Computed values

* monoclinic Fe1 O8 P2 Sn1 (space group P2$_1$/m): r2SCAN+U and HSE06 static dielectric constant 7
* orthorhombic Ge2 N2 O1 (space group Cmc2$_1$): r2SCAN static dielectric constant 7
* monoclinic Fe2 S3 Se1 (space group Pm): r2SCAN static dielectric constant 20
* orthorhombic Al2 Se2 Sr1 Te2 (space group Cccm): r2SCAN and r2SCAN+rVV10 static dielectric constant 11
* Te2SO7 (space group Pmn21): r2SCAN and r2SCAN+rVV10 static dielectric constant 18
* monoclinic N1 Na1 O1 (space group P2$_1$/c): r2SCAN static dielectric constant 7
* tetragonal Al1 In1 Se4 Zn1 (space group I-4): r2SCAN and r2SCAN+rVV10 static dielectric constant 9
* rhombohedral Ir1 O6 Sr4 (space group R-3c): PBEsol+U static dielectric constant 17
* hexagonal Ca5 H1 P3 (space group P6$_3$/mcm): r2SCAN static dielectric constant 32
* monoclinic Ag2 Si1 Te3 (space group Cc): r2SCAN and r2SCAN+rVV10 static dielectric constant 13
* monoclinic C$_2$H$_2$N$_8$O$_3$Pb (space group C2/c): r2SCAN and r2SCAN+rVV10 static dielectric constant 13
* tetragonal Pd4 Sb4 Ti1 Zr2 (space group I-42m): r2SCAN static dielectric constant 22
* V4OF11 (space group P1): r2SCAN+U and HSE06 static dielectric constant 7
* trigonal Bi2 S6 Sr5 Te2 (space group P-3m1): r2SCAN and r2SCAN+rVV10 static dielectric constant 22
* KCu2VSe4 (space group Ama2): r2SCAN static dielectric constant 13
* molybdite (MoO$_3$): r2SCAN and r2SCAN+rVV10 static dielectric constant 16 [experimental value: static permittivity 18 (298 K, at 1-40 kHz)]
* hexagonal LiAsF$_6$·3H$_2$O (space group P6$_3$mc): r2SCAN and r2SCAN+rVV10 static dielectric constant 6
* monoclinic F4 Na2 Pd1 (space group P2$_1$/c): r2SCAN static dielectric constant 5
* rhombohedral Ga2 Mg1 O6 Sn1 (space group R3): r2SCAN static dielectric constant 13
* orthorhombic LiInS$_2$: r2SCAN static dielectric constant 8
* trigonal O6 Pd2 Zr1 (space group P-31m): r2SCAN static dielectric constant 23
* Sr2CaSb2 (space group P-3m1): r2SCAN and r2SCAN+rVV10 static dielectric constant 16
* tetragonal Cs2 F5 Mn1 (space group P4/mmm): r2SCAN+U and HSE06 static dielectric constant 6
* tetragonal Cu1 La1 O1 S1 (space group P4/nmm): r2SCAN static dielectric constant 21